Calculated properties

According to r2SCAN, a substitutionally disordered alloy of ZnMgPN3 [Cmc21] has a mixing energy of 1.0 meV/atom, an interaction parameter of 0.012 eV per shared site, a density of 4.24 g/cm³ and a volume above Vegard's law of 0.1 %.

According to r2SCAN, a random alloy of AlP0.754As0.246 [F-43m] has a mixing energy of 3.7 meV/atom, an interaction parameter of 0.040 eV per shared site, a density of 2.71 g/cm³ and a volume above Vegard's law of -0.1 %.